Calculated properties

formula & symmetry & theory & calculated band gap [eV] \\
\hline
LiNGeO & R-3 & vdW-DF3-opt2 & 1.39 \\